Simulation summary

compound; symmetry; case; method; remark; result
gas-phase dissociation Ir(C5Me5)(cod) → Ir(C5Me5) + cod; -; cod: 1,5-cyclooctadiene; r2SCAN-D4//ωB97X-D3(BJ); "not checked against measurements; a ground state's spin is unsure"; bond dissociation energy at 0 K 5.12 eV
PtAl; #198; freestanding 0.98 nm (100) film, 8 atomic layers, both surfaces Al/Pt-terminated and cut 0.92 Å above the next Al/Pt plane, T = 300 K, transport along the lower-conductivity in-plane <100> direction; r²SCAN; not checked against measurements; "ballistic conductance per width (Fermi level shifted by -0.2 eV) 4.78 G₀/nm; ballistic conductance per width (Fermi level shifted by -0.1 eV) 5.19 G₀/nm; ballistic conductance per width (Fermi level shifted by +0.1 eV) 5.36 G₀/nm; ballistic conductance per width (Fermi level shifted by +0.2 eV) 5.07 G₀/nm"